Al13Co4 (space group C2/m, No. 12) was studied in r2SCAN, where its bulk modulus equals 130 GPa.
AgAuBaGeS4 (space group C2, No. 5) was studied in r2SCAN+rVV10, where its bulk modulus equals 42 GPa.
Ca(NH3)2Cl2 (space group Imma) was studied in r2SCAN+rVV10, where its bulk modulus equals 20 GPa.
Rh12Si7Y2 (space group P-3, No. 147) was studied in r2SCAN, where its bulk modulus equals 206 GPa.
Within r2SCAN, F2O3Sr2Ti (space group P4/nmm, No. 129) is found to have a bulk modulus of 100 GPa.
Within r2SCAN, BaSrZn (space group I4mm) is found to have a bulk modulus of 16 GPa.
Al2Y3Zn (space group P4/mmm, No. 123) was studied in r2SCAN, where its bulk modulus equals 66 GPa.
potassium formate (KHCO2) (space group Cmcm, No. 63) was studied in r2SCAN, where its bulk modulus equals 23 GPa.
AgHf4In3 (space group I4/mmm, No. 139) was studied in r2SCAN, where its bulk modulus equals 110 GPa.
LaAl11 (space group I41/amd) was studied in r2SCAN, where its bulk modulus equals 81 GPa.
BiIn3Pd12 (space group P4/mmm, No. 123) was studied in r2SCAN, where its bulk modulus equals 156 GPa.
PtRh9Ru2 (space group P4/mmm, No. 123) was studied in r2SCAN, where its bulk modulus equals 290 GPa.
Within r2SCAN, Y4SnGe2 (space group I-42d) is found to have a bulk modulus of 68 GPa.
Within r2SCAN, orthorhombic Ni3Sb is found to have a bulk modulus of 189 GPa.
Within r2SCAN, Co6Ga6Zr (space group Immm, No. 71) is found to have a bulk modulus of 152 GPa.
Hg2LiS4Tl (space group I-42m, No. 121) was studied in r2SCAN+rVV10, where its bulk modulus equals 48 GPa.
Ca2La3N4 (space group C2/m, No. 12) was studied in r2SCAN, where its bulk modulus equals 82 GPa.
Within r2SCAN, In2SbTi8 (space group C2/m, No. 12) is found to have a bulk modulus of 108 GPa.
Within r2SCAN+rVV10, Ba8Pd3Ag (space group R-3m) is found to have a bulk modulus of 13 GPa.
Within r2SCAN, GaSc6Sn2 (space group P-62m, No. 189) is found to have a bulk modulus of 74 GPa.
Within r2SCAN, BaGeO8V2 (space group P-3, No. 147) is found to have a bulk modulus of 39 GPa.
Within r2SCAN, skutterudite As12Os4Pr is found to have a bulk modulus of 145 GPa.
Al9Co3Nd2 (space group Cmcm, No. 63) was studied in r2SCAN, where its bulk modulus equals 114 GPa.
Within r2SCAN, AlCo2Cu2GaTi2 (space group P-4m2, No. 115) is found to have a bulk modulus of 155 GPa.